Computed values

[DFT (r2SCAN)] SnIr2As4Te(010) slab (Pnnm): specific surface energy = 0.8 J/m²